rev-vdW-DF2 run on the reaction Sc(cyclo[CCHCHCHCH])* → Sc* + cyclo[CCHCHCHCH]* on Sc/Si-terminated ScSi(010) (axes c < a < b) (remark: the saddle has no imaginary mode on a rigid slab; DFT didn't follow the whole path) finished: d(Sc–C) at the transition state for the bond being cleaved = 3.93 angstrom, net charge on the adsorbate at the saddle point (Bader partitioning) = -0.87 e, ZPE correction to the forward barrier = 0.00 eV